When PbMgSSe (P4/mmm) is calculated with WC, the calculated band gap is 0.00 eV. We ran GW (G0W0@PBE) on YGaAl2N4 (P-42m, tetragonal) and found that its calculated band gap is 2.96 eV. We ran PBEsol0 on LiAu7O4 (C2/m, monoclinic) and found that its calculated band gap is 2.11 eV. We ran GW (G0W0@PBEsol) on 2H-SiC (P63mc) (-0.75% biaxial strain in the (10-10) plane) and found that its calculated band gap is 3.12 eV. Experiment gives unstrained SiC (2H, P63mc) a band gap of 3.2 eV. When CSi5N8 (I-4, tetragonal) (-0.5% uniaxial deformation along [001]) is calculated with HSE06@PBE, the calculated band gap is 3.68 eV. We ran AM05 on Ge7Si (Cm) and found that its calculated band gap is 0.24 eV. We ran DFT (PBEsol) on Zr3Sc (Pm-3m, cubic) (strained +2.25% in shear between [110] and [001]) and found that its calculated band gap is 0.00 eV. When CdB2ZrO6 (R-3) is calculated with DFT (PBEsol), the calculated band gap is 3.65 eV.